Simulation summary

We ran DFT-r2SCAN on TiSiS (P4/nmm, no. 129) and found that its mean atomic volume is 14.9 Å³ per atom.

We ran r2SCAN with the coupling to phonons on intermetallic MgAl3 (P3m1, no. 156) (spin-orbit: if heavy) and found that its r2SCAN electronic specific heat coefficient γ, including any spin-orbit correction is 4.90 mJ/(mol K²).

We ran DFT-r2SCAN on LiCuFeSnS4 (110) (Pc, no. 7) (remark: may be polar) and found that its surface energy γ is 0.39 J/m².

We ran DFT-r2SCAN on skutterudite Co2Ge3Te3 (R-3) and found that its theoretical density is 7.20 g/cc, its energy relative to the most stable decomposition products is -39 meV atom⁻¹ and its E_coh is 3.63 eV per atom.

We ran DFT-r2SCAN on Sc7B8O3 (P-6m2, no. 187) and found that its mean atomic volume is 10.4 Å³ per atom.

When intermetallic LaPd2Cd3 (30-31) (P6/mmm, no. 191) is calculated with DFT-PBEsol, the surface energy γ is 1.02 J/m².

When LaP3N6 (Pbca, no. 61) is calculated with DFT-HSE06, the calculated E_gap is 4.68 eV.

When lutetium zinc sulfide (Lu2ZnS4) (Fd-3m, no. 227) is calculated with r2SCAN+rVV10, the theoretical density is 5.83 g/cc, the energy relative to the most stable decomposition products is 22 meV atom⁻¹ and the E_coh is 5.23 eV per atom.

We ran DFT-r2SCAN on the (21-30) face of YAH (yttrium orthoaluminate) and found that its surface energy γ is 1.01 J/m².

When the (10-1) surface of SnGeTe2 (Cm) is calculated with DFT-r2SCAN, the surface energy γ is 0.20 J/m².

We ran r2SCAN+rVV10 on strontium protactinium phosphide (Sr2PaP3) (Fddd, no. 70) and found that its magnetization M is 0.00 μ_B/atom.

When KBeP3O9 (P2_12_12_1, no. 19) is calculated with r2SCAN+rVV10, the magnetization M is 0.00 μ_B/atom.

We ran r2SCAN+rVV10 with independent particles and HSE06's gap, at long wavelengths on K2MgTe2 (Ibam) and found that its IPA birefringence Δn(0) in the static limit is 0.038 and its index of refraction n(λ → ∞) at the independent-particle level is 2.08.

When KInSb3P (Pnma, no. 62) is calculated with DFT-r2SCAN, the compression modulus is 24 GPa.

When cubic perovskite strontium metasilicate (210) is calculated with DFT-r2SCAN, the surface energy γ is 0.59 J/m².

We ran DFT-r2SCAN on intermetallic LiNbGa2 (211) (P4/mmm, no. 123) and found that its surface energy γ is 1.59 J/m².

We ran r2SCAN+rVV10 on barium lead indium oxide (Ba2PbInO6) (Fm-3m, no. 225) and found that its theoretical density is 7.58 g/cc, its energy relative to the most stable decomposition products is 75 meV atom⁻¹, its E_coh is 4.76 eV per atom and its D(EF) is 0.51 per eV per atom.

When MgO2H2 (P-3m1) (temperature: 300) is calculated with Boltzmann equation in PET-MAD, on a structure that the potential relaxed and DFT didn't, the mode-averaged relative phonon linewidth ⟨Γ/ω⟩ (MLFF + BTE, 300 K) is 44.34 %.

When cesium tin telluride (Cs4SnTe4) (P-43n, no. 218) is calculated with r2SCAN+rVV10, the ΔEf is -1.07 eV per atom.

In the lab, CuInS2 (chalcopyrite, I-42d) shows a thermal conductivity of 3.7 W/(m K). When CuInS2 (Pmc21) (temperature: 300) is calculated with DFT-HSE06, the lattice thermal cond. κ_latt ∥ c (T = 300 K, HSE06, Boltzmann eq.) is 9.23 W/m·K.

When magnesium aluminum telluride (Mg4Al2Te7) (P2_1, no. 4) is calculated with DFT-HSE06, the calculated E_gap is 2.91 eV.

We ran Boltzmann equation in PET-MAD, on a structure that the potential relaxed and DFT didn't, with As's mass set to 121.8 on TaAsO5 (P-1, no. 2) (temperature: 300, mass of: As, mass: 121.8) and found that its coherence fraction κC/κL at room temperature (MLIP, BTE, one element's mass changed) is 2.00 %, its relative contribution of four-phonon processes to the scattering of heat-carrying modes at room temperature, from the Boltzmann transport equation with a machine-learned potential and one element's atomic mass modified is 3.0 %, its phonon MFP at 50% κL accumulation at room temperature from the MLIP-based BTE with the atomic mass of one element modified is 55.4 nm, its a-axis lattice thermal conductivity at room temperature (BTE, machine-learned potential, atomic mass of one element modified) is 11.58 W/m·K, its b-axis lattice thermal conductivity κ_lat at room temperature with mass substitution on one element (machine-learned interatomic potential, phonon BTE) is 12.86 W/m·K and its phonon thermal conductivity in the c direction at room temperature from the Boltzmann transport equation using a machine-learned interatomic potential, with one element's mass altered is 18.93 W/m·K.

We ran r2SCAN+U on dysprosium copper oxide (DyCuO3) (Pnma, no. 62) and found that its shear elastic modulus is 86 GPa and its Young's modulus is 225 GPa.

When Sn(O2)2 (I4_1/amd, no. 141) is calculated with DFT-HSE06, the calculated direct gap Eg^dir is 3.32 eV and the calculated E_gap with SO coupling is 3.30 eV.